| Formula | Symmetry | Theory | Wavelength of the dip in R(λ) [nm] | R_min at the reflectivity dip [%] |
|---|---|---|---|---|
| YMgSi2 | Pnma | r2SCAN | 500 | 47 |